formula, symmetry, system, theory, remark, result
Cu2O(100) slab with 5.6 bridge-bonded OH per nm² (native Cu oxide model), -, "reaction [C2H5O]* + HfCl4 → Cl* + [C2H5O]HfCl3 at a full inhibitor layer of ethanol (bound by EtOH + OH* → C2H5O* + H2O; 5.6 per nm²), less one molecule per cell,, 1.43 nm² cell", r2SCAN+rVV10, "not checked against measurements; from a constrained structure, not a true saddle", energy of the transition state with respect to the separated reactants -0.27 eV; transition-state energy relative to the adsorbed state 0.75 eV
a free-standing (101) film of 8 cation layers cut from polar orthorhombic (Pca21) HfO2, -, "polar axis c, with 4 H2O taken up on each face per 36 Å² cell", one-shot HSE06 on r2SCAN+rVV10 orbitals and geometries, this method missed its lab check; it may have no barrier to the lower form; some molecules are loosely bound and turn easily; sensitive to the arrangement of H; only metastable; the k-mesh can miss a band edge, bulk-referenced ionization potential of the positively polarized surface 6.23 eV; ionization energy from the bulk VBM at the negative polar surface 8.47 eV
the reaction Ru(dmpd)2(g) + 4 chd(g) → Ru(s) + 4 cyclo[CH2CH2CH2CH2CHCH](g) + 7/3 C6H6(g), -, "chd: 1,3-cyclohexadiene, dmpd: 2,4-dimethylpentadienyl", RPBE//rev-vdW-DF2, "this method missed its lab check, putting depositions too far uphill", ΔEel for the reaction -4.86 eV; reaction free energy at 200 °C with each gas at 1 bar -5.39 eV; reaction free energy at 300 °C with each gas at 1 bar -5.52 eV; reaction free energy at 400 °C with each gas at 1 bar -5.64 eV
non-crystalline In–Ga–Zn oxide with [In]:[Ga]:[Zn] = 2:1:1, -, "18 Zn atoms, defect-free, quenched sample 6", r²SCAN, not checked against measurements; a learned potential made the glass, SD over atoms of the Zn 1s chemical shift (initial state) 0.30 eV; most negative initial-state Zn 1s XPS chemical shift from the mean binding energy -0.65 eV; maximum initial-state Zn 1s binding-energy shift relative to the mean over these atoms 0.51 eV
amorphous-phase InGaZnO4, -, "O atom (bonded to 1 In, 1 Ga and 2 Zn; 3.23 Å from the defect) at interstitial H (charge +1; as a hydroxyl; nearest metals Ga at 2.4 Å, Ga at 2.6 Å, In at 2.7 Å, In at 2.8 Å and In at 2.8 Å)", LAK on r2SCAN geometries, such values missed their lab check; a learned potential made the glass, C_Q(¹⁷O) 3.85 MHz
gaseous BHBr⁻, -, "singlet, anion of: bromohydridoboron", ωB97X-D3(BJ), -, zero-point energy EZP 0.224 eV
NbC, "Fm-3m, cubic", Ru substituting for Nb, r²SCAN, not checked against measurements, "E_sol(Ru), μ_Ru = E_bulk(Ru), μ_Nb = E_bulk(Nb) 3.20 eV"
amorphous GaF3, -, "reaction Ga* + 3 F* + SiCl4(g) → Ga vacancy + GaF2Cl(g) + SiFCl3(g) at a top Ga atom (originally bonded to 5 F), 1.39 nm² cell", RPBE//r2SCAN+rVV10, r2SCAN+rVV10 missed its lab check on which materials etch; one site of one small amorphous model, net reaction energy per atom removed 0.83 eV
non-polar Pbcn phase of Hf0.5Zr0.5O2 with 12.5% of the cations replaced by Al and 12.5% by Nb, -, "stress-free, one quasi-random Hf12Zr12Al4Nb4O64 cell", PBEsol, not checked against measurements, "shortest lattice parameter of the pseudocubic cell 4.866 Å; pseudocubic lattice parameter bpc, with apc ≤ bpc ≤ cpc 5.114 Å; max(apc, bpc, cpc) 5.627 Å"
"2×1-reconstructed Si0.5Ge0.5(100) surface, one H per dimer atom", -, "etch step (*Ge)2(*SiH)GeH + F2(g) → (*Ge)(*SiH)GeHF + *GeF (F2 breaking the Ge-Ge back bond), 1.22 nm² cell", HSE06-D3(BJ)//r2SCAN+rVV10, not checked against measurements; one random arrangement of the alloy, product energy with respect to the separated reactants -5.31 eV
GeSi3, "P-4m2, tetragonal", "interstitial Ni atom, an ordered alloy, in the growth that favours it most, with chemical potentials relative to the elements of -1.05 eV for Ni", r2SCAN with HSE06 band edges, a lower state may be missing; the defect may not keep this charge in a larger cell; not checked against measurements, formation energy at the VBM for charge state +2 2.43 eV; formation energy at the VBM for charge state +1 2.01 eV; formation energy at the VBM for charge state -1 3.30 eV
tetragonal P42/nmc Hf0.5Zr0.5O2 with Sn substituting 12.5% of the cations, -, "stress-free, one quasi-random Hf14Zr14Sn4O64 cell", r2SCAN+rVV10, this method missed its lab check, ΔE relative to the polar Pca2_1 phase 44.1 meV per formula unit
zero-bias MIM junction of FE Hf0.5Zr0.5O2(001) (Pca2_1) with Al(110) on both sides, -, "8 cation planes thick, ordered alloy, fcc Al strained to fit the film, abrupt single-domain model, polarization counted from cubic fluorite", TASK on r2SCAN+rVV10 geometries, not checked against measurements; the electrode is strained by up to 6.9%; an electrode reconstructed, out-of-plane electric field in the film (negative when opposite to the polarization) 1.9 MV/cm
"OH/H-terminated GaN(10-10) (one OH per surface Ga, one H per surface N)", -, "etch step *Ga + *OH + HF(g) + HF(g) → *Ga-F + HF(g) + H2O(g) (HF turning OH into H2O, with a second HF as the proton's relay), 0.99 nm² cell", transition-state theory on HSE06-D3(BJ)//r2SCAN+rVV10, not checked against measurements; a higher saddle may lie on the way; the products lie above the transition state; the saddle covers only a later part of the step, "log10 rate constant for passage from the start of the path through the transition state (s⁻¹, T = 25 °C) 8.8; log10 rate constant for passage from the start of the path through the transition state (s⁻¹, T = 250 °C) 10.2; log10 rate constant for passage from the start of the path through the transition state (s⁻¹, T = 600 °C) 10.9"
"indium gallium oxide (amorphous, 3 In per 1 Ga)", -, "O atom (bonded to 2 In and 1 Ga; 2.89 Å from the defect) at interstitial H (charge +1; as a hydroxyl; nearest metals In at 2.7 Å, In at 2.8 Å, In at 2.8 Å, Ga at 3.0 Å and In at 3.2 Å)", r²SCAN, such values missed their lab check; a learned potential made the glass; includes a lasting rearrangement of the glass, C_Q(¹⁷O) 5.88 MHz; EFG asymmetry parameter η 0.32
short-circuited Pt(001)/PbTiO3(001)/Pt(001) capacitor with a tetragonal P4mm film, -, "17 cation planes thick, ending in TiO2, at -1% biaxial strain, fcc Pt strained to fit the film, abrupt single-domain model, at the interface that the polarization points toward", r2SCAN+rVV10, not checked against measurements, areal number density of film Ti to electrode Pt contacts 27.1 per nm²; minimum Ti(film)–Pt(electrode) interatomic distance d_min 2.86 Å; average Ti(film)–Pt(electrode) bond length 2.86 Å